PCl3/a-SiO2 with 4.1 surface OH groups per nm² (coverage 0.69 × 10¹⁴ cm⁻², molecular state) was studied in r2SCAN+rVV10 (remark: one small patch, and a learned potential made the glass; the surface is metastable, as it has a lower form), where its E_def(surface) equals 0.02 eV, its adsorbate contribution to the deformation energy equals 0.01 eV, its interaction energy of adsorbate and substrate frozen in their adsorbed geometries equals -0.66 eV, its adsorption energy contribution from nonlocal vdW correlation equals -0.39 eV, its ΔZPE_ads equals 0.01 eV and its ω_max of the adsorbate (harmonic) equals 504 1/cm. A Na interstitial in rhombohedral ZnInGaO4 (IGZO) (R3m, no. 160) was studied in DD-RSH-CAM (remark: a lower state may be missing; this method missed its lab check), where its most positive thermodynamically stable charge state equals 1 e and its lowest stable charge state equals 0.00 e. A Cu interstitial in m-hafnium(IV) oxide (charge 0, spin 1/2, about C1 symmetry, nucleus: Cu with 4 O at 1.95 to 2.37 Å and 4 Hf at 2.57 to 2.74 Å, part of the defect and with the most spin) was studied in HSE06 (remark: transition-metal guests' couplings missed their lab check; this charge is never the stable one), where its ⁶³Cu principal hyperfine coupling constant (smallest in magnitude) equals 1928 MHz, its ⁶³Cu principal hyperfine coupling constant (intermediate in magnitude) equals 1977 MHz, its largest-magnitude principal value of the ⁶³Cu hyperfine tensor equals 2078 MHz and its ⁶³Cu Fermi contact term due to core polarisation equals 7.37 MHz. A C atom (bonded to 3 H and Si; one of 3 alike) of intact adsorbed SiMe3Cl on Ru(0001), with a quarter layer of O in hcp hollows (2×2) (coverage 0.99 per nm²) was studied in r2SCAN on r2SCAN+rVV10 geometries (remark: at best metastable, as a reacted form is lower; the hole is probably overscreened in this small cell), where its QTAIM charge of C in the presence of the core hole, including the hole's charge equals -1.44 e and its gain in QTAIM electron population of the adsorbate due to the core hole (exaggerates the charge transfer) equals 0.27. Within RPBE, the C54 TiSi2 77° (-7 1 5)/(0 1 -2) asymmetric GB (a-axis shortest, c-axis longest) (remark: not checked against measurements) is found to have a GB energy of 1.46 J/m2. Within transition-state theory on HSE06-D3(BJ)//r2SCAN+rVV10 with a ωB97M-V cluster correction, the etch step (*Si)2(*SiF)SiF + CF2(g) → (*Si)2SiF-CF2-*SiF (CF2 inserting into the Si-Si dimer bond) on Si(100)-(2×1), with one F on each dimer atom (1.18 nm² cell) (remark: r2SCAN+rVV10 missed its lab check on barriers; a barrierless path may exist) is found to have a log10(r/s⁻¹) for barrier crossing per vacant site from the gas at 1 Torr and 25 °C of -0.3, a log10(r/s⁻¹) for barrier crossing per vacant site from the gas at 1 Torr and 250 °C of 0.6, a log10(r/s⁻¹) for barrier crossing per vacant site from the gas at 1 Torr and 600 °C of 1.2, a log10 of the elementary-step rate constant in s⁻¹ from the adsorbed state at T = 25 °C of 6.5, a log10 of the elementary-step rate constant in s⁻¹ from the adsorbed state at T = 250 °C of 9.0 and a log10 of the elementary-step rate constant in s⁻¹ from the adsorbed state at T = 600 °C of 10.3.